Task: estimate the r2SCAN result for TiRhAs in Pnma.
Answer: magnetic moment 0.00 μB/atom

Q: What does r2SCAN give for Ta5CoSi2 in I4/mcm?
A: The magnetic moment is 0.00 μB/atom.

Q: What does r2SCAN give for HfTaC2 in Fd-3m?
A: The magnetic moment is 0.00 μB/atom.

Q: What does r2SCAN give for BBaCsF4H4O4Zn in I-4?
A: The magnetic moment is 0.00 μB/atom.

Q: What does r2SCAN give for HfO12PbTa2Y2 in P2/c?
A: The magnetic moment is 0.00 μB/atom.

Q: What does PBEsol give for Cu2GaAlS4 in I-42m?
A: The magnetic moment is 0.00 μB/atom.

Q: What does r2SCAN give for HfLi2O3 in C2/c?
A: The magnetic moment is 0.00 μB/atom.

Task: estimate the r2SCAN result for Ga4O12Ti3 in C2/m.
Answer: magnetic moment 0.00 μB/atom

Q: What does r2SCAN give for Ca2Cd12F17Te9Tl7 in P-4m2?
A: The magnetic moment is 0.00 μB/atom.

Task: estimate the PBEsol result for NiZnAs in F-43m.
Answer: magnetic moment 0.00 μB/atom

Task: estimate the r2SCAN+rVV10 result for LaSBr in Pnma.
Answer: magnetic moment 0.00 μB/atom

Task: estimate the r2SCAN result for CoFe2Mn3Ni3 in P4mm.
Answer: magnetic moment 2.39 μB/atom

Q: What does r2SCAN give for O6SiTeZn in P312?
A: The magnetic moment is 0.00 μB/atom.

Q: What does r2SCAN give for Mn3Fe3Co2Ni4 in Pmm2?
A: The magnetic moment is 2.32 μB/atom.

Q: What does r2SCAN give for inverse spinel O4SnZn2 in P4122?
A: The magnetic moment is 0.00 μB/atom.

Q: What does r2SCAN give for GaIr4Pr in P-6m2 (remark: 4f moments left out)?
A: The magnetic moment is 0.00 μB/atom.

Task: estimate the r2SCAN result for As2HfMn2Na2O2 in I4/mmm.
Answer: magnetic moment 0.00 μB/atom

Q: What does r2SCAN+U give for Fe2K2O6Si in P43?
A: The magnetic moment is 0.00 μB/atom.

Q: What does r2SCAN give for SrGa12O19 in P63/mmc?
A: The magnetic moment is 0.00 μB/atom.

Task: estimate the r2SCAN+rVV10 result for Hf3N2 in Immm.
Answer: magnetic moment 0.00 μB/atom

Q: What does r2SCAN give for Mg4NaOs2Rh18Y13Zr2 in P4/mmm?
A: The magnetic moment is 0.00 μB/atom.

Task: estimate the HSEsol result for Tl2Ge2O7 in P21/c.
Answer: magnetic moment 0.00 μB/atom

Task: estimate the r2SCAN result for Zr2W3Re in R-3m.
Answer: magnetic moment 0.00 μB/atom

Q: What does r2SCAN give for Cd3GeO5 in P21?
A: The magnetic moment is 0.00 μB/atom.

Q: What does r2SCAN give for C8Ti15 in Cm (remark: the magnetic order is undecided)?
A: The magnetic moment is 0.00 μB/atom.

Task: estimate the r2SCAN+rVV10 result for Bi13LaSc26 in P4mm (remark: the magnetic order is undecided).
Answer: magnetic moment 0.19 μB/atom

Q: What does r2SCAN+rVV10 give for BeF8In4Tl2 in P-4n2?
A: The magnetic moment is 0.00 μB/atom.

Q: What does r2SCAN+rVV10 give for Ga7Hg4InO16 in R-3m?
A: The magnetic moment is 0.00 μB/atom.

Q: What does r2SCAN+rVV10 give for CuN3Si2 in Cmc21?
A: The magnetic moment is 0.00 μB/atom.

Task: estimate the r2SCAN result for NaCuTa2O6 in P42/nmc.
Answer: magnetic moment 0.00 μB/atom

Q: What does r2SCAN give for DyCo2SiB in P4/mmm (remark: 4f moments left out)?
A: The magnetic moment is 0.00 μB/atom.

Q: What does PBEsol give for ScTi3V4W4B8C4 in Amm2?
A: The magnetic moment is 0.00 μB/atom.